DFT results

At the r2SCAN level, Sc2HfTe4 in Cmmm shows a mass density of 6.572 g/cm^3, an average distance from each atom to its closest neighbor of 2.902 Å, an a-axis length of 8.384 Å, a lattice parameter b of 11.55 Å, a c lattice constant of 4.064 Å and a mean distance between the Te site and its first-shell neighbors of 2.916 Å.
According to PBEsol, FeSi2 in Fmmm, orthorhombic has a mass density of 5.158 g/cm^3, an average distance from each atom to its closest neighbor of 2.383 Å, an a-axis length of 4.693 Å, a lattice parameter b of 7.837 Å, a c lattice constant of 7.843 Å and a mean Si-site bond distance (CN = 15) of 2.740 Å. As measured, FeSi2 (β, Cmce) has a density of 4.93 g/cm³ (300 K).
At the HSE06 level, ordered BaS0.75Te0.25 in Pmmm, orthorhombic shows a mass density of 4.501 g/cm^3, an average distance from each atom to its closest neighbor of 3.227 Å, an a-axis length of 4.626 Å, a lattice parameter b of 6.618 Å, a c lattice constant of 9.316 Å and an average nearest-neighbor distance around S (CN = 6) of 3.264 Å.
At the r2SCAN level, Ta5In3 in Cmmm, orthorhombic shows a mass density of 13.68 g/cm^3, an average distance from each atom to its closest neighbor of 2.910 Å, an a-axis length of 8.973 Å, a lattice parameter b of 8.994 Å, a c lattice constant of 3.758 Å and a mean Ta-site bond distance (CN = 12) of 3.006 Å.